DFT results

With RPBE on rescaled r²SCAN geometries, we obtain for the B-F pair (interstitial B and F off-centre on a vacant Mo site) in Mo (space group Im-3m) (108-site supercell) (remark: not checked against measurements; may include binding to the vacancy beside F; the interaction reaches far, so further shells and periodic images may matter; only an order of magnitude, with no vibrational entropy) a log10 of the equilibrium pairing constant (the pairs' concentration over the product of the lone atoms', all per host atom, in dilute solution at 100 °C) of 22.6 and a log10 of the equilibrium pairing constant (the pairs' concentration over the product of the lone atoms', all per host atom, in dilute solution at 400 °C) of 12.4.
With DD-r²SCAN, we obtain for the Ca_Al–Ca_Al center in α-Al₂O₃ (space group #167) (in its lowest form at each charge) (remark: the supercell may bias an open shell's anisotropy; not checked against measurements) a slope of the formation energy with tensile biaxial strain in the (001) plane (charge -1, Fermi level at the valence band top) of -885 meV/%, a slope of the formation energy with tensile strain under uniaxial stress along [100] (charge -1, Fermi level at the valence band top, minimum over orientations) of -366 meV/% and a slope of the formation energy with tensile strain under uniaxial stress along [100] (charge -1, Fermi level at the valence band top, maximum over orientations) of -274 meV/%.
Calculations on nitrogen incorporated in place of oxygen in an amorphous Ga-Zn-O network (Ga-to-Zn ratio of 2 to 1) (charge -1, as a nitride ion, with N bonded to Ga at 1.82 Å, Ga at 1.87 Å, Ga at 1.88 Å, Zn at 2.23 Å) with DFT-r2SCAN (remark: a learned potential made the glass) yield a highest harmonic wavenumber of the defect's atoms, with the host held of 805 cm-1 and a Bader charge of that N of -1.63 e.
With r²SCAN on r²SCAN+rVV10 geometries, we obtain for the reaction Zn-O + NH3 → Zn-NH2 + H-O of one molecule with one Zn-O bond in non-crystalline ZnSnO₃ (mean over 3 typical bonds) (remark: the same calculation in r2SCAN+rVV10 missed its lab check on reaction energies; a learned potential made the glass; the search is unsure in glasses with a metal; at some sites it includes a lasting rearrangement of the glass; at some sites the energy may include a settling of the glass) a reaction energy (from the free gas and the empty glass, negative if favourable) of 1.42 eV.
With RPBE, we obtain for Zr at the Mo(110)/TiN(001) coincidence interface (one solute atom per 0.84 nm², matched at 12:10 surface cells, rotated by 26.2°, TiN strained by -1.9% and -4.1%) (remark: not checked against measurements; an idealized interface, with no sites tried inside the TiN) a segregation energy from a substitutional site in bulk Mo (negative if bound) (most stable site) of -0.77 eV.
Calculations on the N_O–F_O center in rhombohedral perovskite LaAlO₃ (in its lowest form at each charge) with DFT-r2SCAN (remark: rough, as the host's stress is far from linear; its two charges lie on unlike sites or axes; not checked against measurements) yield a pressure coefficient of the transition level's height above the valence band (+1/0) of -2 meV/GPa and a pressure coefficient of the transition level's depth below the conduction band (+1/0) of -4 meV/GPa.
Calculations on an O atom (bonded to 3 Ga at 1.84 to 1.92 Å; 1.3 Å into the β-Ga2O3 from the interface) in a stack of β-phase Ga₂O₃(001) with an amorphous SiO₂ overlayer with PBEsol ΔSCF on HSE06 geometries (remark: atoms' shifts narrowly missed their lab check; one small model of the interface) yield a core-level O 1s binding-energy shift (relative to the mean line inside the β-Ga2O3) of 0.22 eV, an initial-state part of the O 1s shift (relative to the mean line inside the β-Ga2O3) of 0.04 eV and a final-state (screening) part of the O 1s shift (relative to the mean line inside the β-Ga2O3) of 0.18 eV.
Calculations on the oxidative attack of H₂SO₅ on the Si–Ge bond of the SiH(GeH₃)₂–GeH₃ cluster model of SiGe in water (3 further explicit waters, etchant at 1 mol/L, its parts already together, one-step oxidation) with PBE0-D3(BJ)/SMD//B3LYP-D4 (remark: this method missed its lab check; another saddle is lower in this method; ωB97M-V's barriers for Ge and SiGe are far above those from measured etch rates) yield a Gibbs energy barrier at 25 °C (largest rise from the reactants or any minimum reached first) of 127.4 kJ/mol and a log10 of the Eyring rate per bond in s⁻¹ (25 °C, 1 mol/L of preassociated etchant) of -9.5.